Simulation summary

## SiH3CH3 adsorbed on Si-terminated TaSi2(10-12) precovered with 7.9 CH3 per nm², 1.53 nm² cell
rev-vdW-DF2 results
remark: the surface itself rearranges; the layer rearranges into a lower form than its reference; an adsorbed state may be short-lived
nearest surface Ta distance from adsorbate Si: 2.73 angstrom
nearest surface Ta distance from adsorbate H: 1.83 angstrom
C-H bond length of the adsorbed species: 1.10 angstrom
C-Si bond length of the adsorbed species: 1.91 angstrom
max. Si-H bond length (adsorbate): 1.87 angstrom